DFT results

Within rev-vdW-DF2, the band of the antisymmetric C-H stretch of CH3 bonded to C (2 modes per cell) at the reacting site after the step O-H* + Ru(EtCp)(dmpd) → O-Ru(EtCp)* + Hdmpd (dmpd = 2,4-dimethylpentadienyl) on α-cristobalite SiO2(101) with 4.9 single silanols per nm² (1.6 nm² cell) (remark: not checked against measurements; the product may have lower forms) is found to have an out-of-plane IR intensity per cell of 3.0 km/mol.
Within scalar-relativistic r²SCAN, an isolated pair of neutral H and Sn atoms (lowest electronic state found, spin-unrestricted) is found to have a ⟨S²⟩(R = 0.05 Å) of 3.75, a ⟨S²⟩(R = 0.07 Å) of 3.75, a ⟨S²⟩(R = 0.1 Å) of 3.75, a ⟨S²⟩(R = 0.125 Å) of 3.75, a ⟨S²⟩(R = 0.15 Å) of 3.75 and a ⟨S²⟩(R = 0.2 Å) of 3.75.
the reaction SiHOCH(CH2N(CH3)2)(CH3)* → dmap* + SiH* on Ni/Si-terminated NiSi(010) (axes b < a < c) (dmap: 1-dimethylamino-2-propoxide) was studied in optB88-vdW//rev-vdW-DF2 (remark: the same calculation in rev-vdW-DF2 missed its lab check), where its forward activation barrier from the adsorbed reactant equals 0.09 eV.
BF₃(ads) on Mo(321) was studied in rev-vdW-DF2 (remark: this method missed its lab check), where its binding energy to the surface (negative if bound) equals -0.76 eV and its formation energy w.r.t. HF(g) + BH₃(g) + H₂(g) equals -4.91 eV.